First-principles data

HfO$_{2}$ in the monoclinic P21/c phase, polar-phase (101) in-plane lattice, ε$_{∥}$ = 0%, this phase in its lowest-energy epitaxial orientation by r²SCAN (remark: not checked against measurements; the monoclinic phase is strongly distorted) → total energy relative to the ferroelectric orthorhombic (Pca2_1) film 42.4 meV per formula unit
amorphous InGaZnO$_{4}$ with 6.9 OH/nm², MoO2Cl2 adsorbed on a full inhibitor layer of (dimethylamino)trimethylsilane (bound by SiMe3(NMe2) + H* → SiC3H9* + C2H7N; 3.4 per nm²), less one molecule per cell,, cell footprint 1.16 nm² by transition-state theory on ωB97M-V//r²SCAN+rVV10 (remark: not checked against measurements; one patch of a glass that a learned potential made; the slab has a lower form; with estimated vibrations) → Arrhenius parameter E$_{a}$ of molecular desorption at 400 °C 1.25 eV, common logarithm of k$_{des}$ in s⁻¹ for the molecularly adsorbed species leaving intact at 250 °C 4.9, common logarithm of k$_{des}$ in s⁻¹ for the molecularly adsorbed species leaving intact at 400 °C 7.6, common logarithm of k$_{des}$ in s⁻¹ for the molecularly adsorbed species leaving intact at 550 °C 9.3
reaction Ru(dmbd)(CO)3* + O* → Ru(CO)3* + CH3C(CH2)C(CH2)(CH3)O* on Ru(0001), dmbd: 2,3-dimethylbutadiene by harmonic transition-state theory on r²SCAN+rVV10//rev-vdW-DF2 (remark: the same calculation in rev-vdW-DF2 missed its lab check on barriers; only an estimate, as no saddle converged) → common logarithm of the rate constant of the back reaction in s⁻¹ per site, at 300 °C and unit coverages 0.8
tetragonal (P42/nmc) Hf$_{0.75}$Zr$_{0.25}$O$_{2}$ with uncompensated O vacancies on 6.25% of the O sites, fully relaxed, single Hf$_{24}$Zr$_{8}$O$_{60}$ SQS by LDA (remark: the same calculation in r2SCAN+rVV10 missed its lab check; the cell is held, and may deform if free; the gap is narrow, which makes responses unsure; linear only in small fields; functionals disagree widely) → orientationally averaged static dielectric constant, clamped cell 56.5, smallest principal component of the clamped static dielectric tensor 20.8, intermediate principal value of the clamped static dielectric tensor 63.0, maximum principal static dielectric constant, strain-clamped 85.6
gas-phase DEA reaction SOF$_{4}$ + e⁻ → SOF$_{3}$⁻ + F by r²SCAN-D4//ωB97X-D3(BJ) (remark: not checked against measurements) → minimum energy thermochemically required for the reaction at 0 K -0.52 eV
clean (110) surface of RuAl, surface Ru atom (bonded to H, 6 Al and 4 Ru; level with the adsorbate-free surface's top heavy atom; one of 2 alike) beside intact adsorbed ZrCp(NMe2)3, 1.00 nm⁻² coverage by r²SCAN+rVV10 → bonded Ru–H distance 1.97 angstrom, shortest Ru–Al bond length 2.51 angstrom, longest Ru–Al bond length 2.67 angstrom, shortest Ru–Ru bond length 2.95 angstrom, maximum Ru–Ru bond length 3.01 angstrom
krypton–tellurium neutral-atom pair in isolation, lowest electronic state found, relative to the separated-atom limit by scalar-relativistic ωB97M-V (remark: not checked against measurements) → E$_{int}$ at R = 0.7 Å 948.9 eV, E$_{int}$ at R = 0.8 Å 578.4 eV, E$_{int}$ at R = 0.9 Å 362.0 eV, E$_{int}$ at R = 1 Å 236.0 eV, E$_{int}$ at R = 1.1 Å 159.1 eV, E$_{int}$ at R = 1.2 Å 109.3 eV
aluminum nitride, Ge incorporated on the N sublattice (GeN), charge +2, spin 3/2, about C3v symmetry, nucleus: Ge with 4 Al at 2.40 to 2.44 Å, part of the defect and with the most spin by r²SCAN on HSE06 geometries (remark: the isotropic part lacks core polarization) → ⁷³Ge isotropic HF parameter a 6.02 MHz, anisotropic ⁷³Ge hyperfine coupling constant b (A∥ = a + 2b) 0.44 MHz
amorphous indium-gallium oxide (1:1 In:Ga), O atom (neighbours Ga at 1.87 Å (which has 3 O), Ga at 1.88 Å (4 O), In at 2.21 Å (6 O); 2.9 Å from the defect) at an O vacancy (charge +1; the missing O was bonded to 3 In and 1 Ga; nearest metals Ga at 1.8 Å, In at 2.3 Å, In at 2.6 Å, In at 2.7 Å and Ga at 3.6 Å) by r²SCAN (remark: a learned potential made the glass; this form is never the stable one in HSE06) → integrated s spin density within the atom's PAW sphere 0.007 electrons, p contribution to the atom's net spin in its projector augmented-wave (PAW) sphere 0.055 electrons
aluminum [Fm$\bar{3}$m], N atoms dispersed at random in the lattice interstices, c = 5.8/100 per lattice site by GGA-PBEsol → crystallographic density D$_{x}$ 2.75 g/cm3, relative volume difference from the pristine crystal with the same number of sites (uncertain by 0.5 percentage points or more) 3.3 %
cubic Sc2O3 [Ia-3], interstitial Na by DD-RSH-CAM (remark: a lower state may be missing; the carriers may be the host's own; a further charge may be stable; this method missed its lab check) → maximum stable charge state 1 e, lowest stable net charge 0.00 e
amorphous Ga2O3, O atom (bonded to 3 Ga at 1.85 to 1.99 Å), defect-free, quenched sample 4 by r²SCAN with semicore states (remark: such values missed their lab check; a learned potential made the glass) → ¹⁷O NMR quadrupolar coupling parameter C_Q 5.54 MHz
the aqueous conversion of [Sn(C6H5N3)(H2O)3]²⁺ (distorted seesaw, singlet, ligand bound by 1 ring N, protonated at ring N) to [Sn(C6H5N3)(H2O)4]²⁺ (square pyramidal, singlet, ligand bound by 1 ring N, protonated at ring N), balanced by liquid water; ligand, in any protonation state: benzotriazole by LC-ωPBE-D3(BJ)/SMD//B3LYP-D4 with no outer waters (remark: not checked against measurements) → Gibbs energy change under standard-state conditions at 25 °C 20.0 kJ/mol
a-MoO$_{3}$ surface (4.1 OH nm⁻²) representing the native oxide of molybdenum, reaction O-H* + hexyne → O-(hexyne·H)* (hexyne = 3-hexyne), 1.46 nm² surface unit cell, gas-phase pressure of 10 Pa by transition-state theory on r²SCAN+rVV10 (remark: this method missed its lab check on sticking probabilities; a structure isn't fully relaxed; one patch of a glass that a learned potential made; the product can fall back, so it assumes a further step that takes 1 s) → log₁₀ of the net reaction rate per surface site (s⁻¹) at 150 °C, side reactions ignored -3.4, log₁₀ of the net reaction rate per surface site (s⁻¹) at 250 °C, side reactions ignored -2.9, log₁₀ of the net reaction rate per surface site (s⁻¹) at 350 °C, side reactions ignored -2.6, log₁₀ of the net reaction rate per surface site (s⁻¹) at 450 °C, side reactions ignored -3.0
a single Cr adatom on monolayer MoS2 by GGA-PBEsol (remark: the same calculation in r2SCAN+rVV10 missed its lab check on barriers) → E$_{a}$ for hopping along the fast-diffusion direction 0.349 eV
CH$_{2}$C(ads) → CHC(ads) + H(ads) on NiSi(111) with mixed Ni/Si termination by r²SCAN+rVV10//rev-vdW-DF2 (remark: not checked against measurements) → reaction energy at infinite separation of the adsorbed species 0.53 eV